DFT results

[r2SCAN] hexagonal InCu4Hf (P6_3mc): mass density = 10.51 g/cc, energy above the convex hull of competing phases = 22 meV atom⁻¹, cohesive energy E_c = 4.19 eV atom⁻¹, DOS(E_F) = 0.63 per eV per atom
[PBEsol] SrSm2S2F4 (C2/m): mass density = 5.77 g/cc
[PBE] tetragonal CoV (P4/mmm): mass density = 7.79 g/cc, energy above the convex hull of competing phases = 50 meV atom⁻¹, cohesive energy E_c = 5.35 eV atom⁻¹, DOS(E_F) = 1.09 per eV per atom
[r2SCAN+rVV10] trigonal ZrAg2Cl6 (P-31m): mass density = 4.02 g/cc, cohesive energy E_c = 3.75 eV atom⁻¹
[r2SCAN] tetragonal Re2Si (I4/mmm): mass density = 16.48 g/cc, energy above the convex hull of competing phases = 28 meV atom⁻¹, cohesive energy E_c = 6.70 eV atom⁻¹, DOS(E_F) = 0.36 per eV per atom
[r2SCAN] orthorhombic Mg3Sc (Amm2): mass density = 2.11 g/cc, energy above the convex hull of competing phases = 32 meV atom⁻¹, cohesive energy E_c = 2.29 eV atom⁻¹, DOS(E_F) = 0.65 per eV per atom
[r2SCAN] hexagonal CuCaSi (P6_3/mmc): mass density = 3.63 g/cc, cohesive energy E_c = 3.97 eV atom⁻¹, DOS(E_F) = 0.811 per eV per atom
[r2SCAN+rVV10] phenacite-type ZnLiAsO4: mass density = 3.99 g/cc, energy above the convex hull of competing phases = -18 meV atom⁻¹, cohesive energy E_c = 4.33 eV atom⁻¹
[PBEsol] tetragonal HfGeAs (P4/nmm): mass density = 10.02 g/cc, DOS(E_F) = 0.34 per eV per atom
[r2SCAN] hexagonal AlYO3: mass density = 4.63 g/cc, energy above the convex hull of competing phases = 115 meV atom⁻¹ [measured: AlYO3 (orthorhombic perovskite, Pnma): density = 5.35 g/cm³]
[r2SCAN] hexagonal PbAgLa (P-62m): mass density = 9.10 g/cc, energy above the convex hull of competing phases = 49 meV atom⁻¹, cohesive energy E_c = 3.78 eV atom⁻¹, DOS(E_F) = 0.10 per eV per atom
[r2SCAN+rVV10] cubic CaSiO3 perovskite: mass density = 4.26 g/cc, energy above the convex hull of competing phases = 152 meV atom⁻¹, cohesive energy E_c = 6.28 eV atom⁻¹ [measured: density = 4.2 g/cm³ (cubic perovskite, 298 K)]
[r2SCAN] rhombohedral Pt2ScPr2 (R-3): mass density = 9.60 g/cc, energy above the convex hull of competing phases = 30 meV atom⁻¹, DOS(E_F) = 0.97 per eV per atom
[r2SCAN] Li3(SO4)Br (P4/nmm): mass density = 3.05 g/cc, energy above the convex hull of competing phases = 68 meV atom⁻¹, cohesive energy E_c = 4.17 eV atom⁻¹
[r2SCAN] hexagonal Hf2Al2Ba4O11 (P6_3/mmc): mass density = 6.86 g/cc, cohesive energy E_c = 6.53 eV atom⁻¹
[r2SCAN] cubic AgCu4Yb (F-43m): mass density = 10.07 g/cc, energy above the convex hull of competing phases = -11 meV atom⁻¹, cohesive energy E_c = 3.59 eV atom⁻¹, DOS(E_F) = 0.71 per eV per atom
[r2SCAN+rVV10] tetragonal BiBaCs (P4/nmm): mass density = 4.93 g/cc, energy above the convex hull of competing phases = 46 meV atom⁻¹, cohesive energy E_c = 2.74 eV atom⁻¹
[r2SCAN] FeB-type NiY: mass density = 6.10 g/cc, energy above the convex hull of competing phases = -44 meV atom⁻¹, cohesive energy E_c = 4.76 eV atom⁻¹, DOS(E_F) = 0.70 per eV per atom
[vdW-DF3-opt2] rhombohedral CsSbO3 (R-3): mass density = 5.36 g/cc, energy above the convex hull of competing phases = -13 meV atom⁻¹
[r2SCAN+rVV10] double perovskite MgBa2TeO6: mass density = 6.52 g/cc, energy above the convex hull of competing phases = -91 meV atom⁻¹, cohesive energy E_c = 5.19 eV atom⁻¹
[PBEsol] hexagonal PdLaSb (P6_3mc): mass density = 8.33 g/cc, DOS(E_F) = 0.14 per eV per atom
[r2SCAN+rVV10] hexagonal ZnKP (P6_3/mmc): mass density = 3.16 g/cc, energy above the convex hull of competing phases = -103 meV atom⁻¹, cohesive energy E_c = 2.64 eV atom⁻¹
[r2SCAN] LiMg3 (P63/mmc): mass density = 1.54 g/cc, energy above the convex hull of competing phases = 15 meV atom⁻¹, cohesive energy E_c = 1.71 eV atom⁻¹, DOS(E_F) = 0.34 per eV per atom
[r2SCAN+rVV10] hexagonal WC (P-6m2): mass density = 15.69 g/cc, energy above the convex hull of competing phases = -190 meV atom⁻¹, cohesive energy E_c = 8.26 eV atom⁻¹, DOS(E_F) = 0.14 per eV per atom [measured: density = 15630 kg/m³ (298 K), cohesive energy = 8.31 eV per atom (hexagonal, atomization energy from thermochemical data at 298 K)]